formula	theory	remark	ΔE_rxn (species adsorbed separately) [eV]
CH3CNCH3* + O* -> CH3NCCH2* + OH* on Ru (10-11)	rev-vdW-DF2	not checked against measurements	0.30